{"formula": "reaction Si2H6* → 2 SiH3* on Si-terminated NiSi2(111) precovered with 1.7 PF3 per nm²", "case": "surface cell area 1.15 nm²", "xc": "RPBE//rev-vdW-DF2", "remark": "only an estimate, as no saddle converged; the reactant is unbound in this method, so this means little", "activation energy from the adsorbed reactant [eV]": 1.02}
{"formula": "on Mo(110), the step BH2OC(CH3)(CHC(CH3)(O))(a) → acac(a) + BH2(a)", "case": "acac: acetylacetonate", "xc": "r2SCAN+rVV10//rev-vdW-DF2", "remark": "the same calculation in rev-vdW-DF2 missed its lab check; a lower, chelated state may have been missed", "activation energy from the adsorbed reactant [eV]": 0.50}